Simulation summary

At the vdW-DF2 level, RuO<sub>4</sub> on the Ru(0001) surface covered by one monolayer of H occupying fcc threefold hollows (coverage 0.99 per nm², intact) (remark: at best metastable, as a reacted form is lower in r2SCAN+rVV10) shows a shortest bond from adsorbate O to surface Ru of 2.28 Å.